First-principles data

Compound & Space group & System & Functional & Remark & Effective mass of electrons [m_e] \\
\hline
Na2TaNbO6 & R-3 & - & PBE & doubtful & 0.47 \\
MgScSe2I & I-4m2 & - & PBEsol+SOC & - & 0.58 \\
Sn2SSe3 & C2/m & +1% biaxial strain in the (100) plane & PBE+D3(BJ) & doubtful & 0.27 \\
rubidium cadmium tribromide & P6_3mc & - & LDA & - & 0.26 \\